Calculated properties

formula	symmetry	functional	result
magnesium indium telluride (MgIn₂Te₄)	#111	r²SCAN+rVV10	mean Bader effective charge Q_B of Mg 1.59 e; mean Bader effective charge Q_B of In 0.82 e; mean Bader effective charge Q_B of Te -0.81 e
CaMgSn₅	#65	r²SCAN	resistivity–mean free path product along the worst axis 19.4 ×10⁻¹⁶ Ω m²